compound  measured  functional  coherence fraction κC/κL at room temperature (HSE06, BTE) [%]  highest-to-lowest directional ratio of lattice thermal conductivity κl at room temperature obtained by solving the BTE with HSE06  lattice thermal conductivity along the least conductive direction at room temperature (BTE, HSE06) [W/m·K]  mean relative phonon linewidth at room temperature (BTE, HSE06) [%]  average lattice thermal conductivity at room temperature (HSE06) [W/m·K]
zinc blende AsB  thermal conductivity = 11.4 W/(cm K) (zincblende)  Boltzmann equation in the hybrid HSE06  0.00  1.00  1572.22  0.00  1572.20